Simulation summary

Crystal & Symmetry & System & Theory & Result \\
\hline
NbSnTeS2Se & Cm, #8 & - & rev-vdW-DF2 & near-Fermi-level density of states (DOS, window half-width ≈ 0.4 eV) 0.399 states/eV per atom \\
Cd3Ga2GeO8 & Cm & neutral O vacancy (site 7 of 8), 28-atom cell, from the pure elements & r2SCAN+rVV10 & defect formation enthalpy ΔHf 4.93 eV \\